[r²SCAN] TaTiRu3Co3 (P-4m2, No. 115): calculated energy gap = 0.0 eV
[HSE06+D3] CO2 (P42/mnm), started as P42/mnm: calculated energy gap = 8.3 eV
[PBEsol+DMFT] VN (I4/mmm), on the lattice of MnN: calculated energy gap = 0.0 eV; vs lab value: unstrained VN (NaCl type, Fm-3m): band gap = 0 eV (a metal, no gap)
[LDA] YScSe (P4/nmm, No. 129): calculated energy gap = 0.0 eV
[TPSSh] BeCd3S2Se2 (R3m, No. 160), on the lattice of BeZn3S2Se2: calculated energy gap = 2.3 eV
[LDA (VWN)] Au4AgGa (Cmmm, No. 65): calculated energy gap = 0.0 eV
[HSE06] Rb2CdSnTe4 (I-42m, No. 121): calculated energy gap = 1.7 eV
[HSE03] LiFeI4 (P2/m, No. 10), spins alternating (010) planes: calculated energy gap = 1.2 eV